DFT results

wurtzite ZnTe in P63mc, No. 186, (0001) in-plane biaxial strain of +0.5% by PBE (remark: doubtful) → static dielectric constant 12 [experiment: unstrained ZnTe (zincblende, F-43m): static permittivity = 10.4]
SnZn2GeO6 in R3, No. 146, (0001) in-plane biaxial strain of +2.25% by PBE → calculated smallest direct gap 1.433 eV
InScN2 in P4/mmm, No. 123, [001] axis strained by +1.5%, remaining dimensions unchanged by PBEsol (remark: without LO-TO splitting) → highest zone-center phonon 479 cm-1
Sn8AuAg in C222, No. 21 by MACE-MPA-0 (machine-learned potential) (remark: without LO-TO splitting) → highest zone-center phonon 127 cm-1
1T-PdTe2, (0001) in-plane biaxial strain of +2.4% by PBE (remark: without LO-TO splitting) → highest zone-center phonon 168 cm-1
SnCdS2 in P-6m2, No. 187 by LDA (remark: doubtful: it includes the strain energy of another functional's geometry) → formation energy -0.3 eV/atom
Zn3Be3SSe5 in P3m1, No. 156 by PBE → hole mass (harmonic mean over directions) 0.416 m_e
Cd5SeTe4 in R3m, No. 160, (0001) in-plane biaxial strain of -2.4% by PBEsol (remark: doubtful: the gap is so narrow that the bands may be inverted) → hole mass (harmonic mean over directions) 0.112 m_e
NaYF4 in R-3m by PBE → electron effective mass 0.57 m_e
GeHfO3 in I4/m, No. 87, at a pressure of 0.5 GPa by PBE → electron effective mass 0.47 m_e
NbAg in Pm-3m by MACE-MPA-0 (machine-learned potential) → formation energy 0.5 eV/atom
alpha-GaN, (0001) in-plane biaxial strain of -0.5% by PBEsol → calculated smallest direct gap 1.923 eV [experiment: unstrained GaN (2H, P63mc): band gap = 3.4 eV]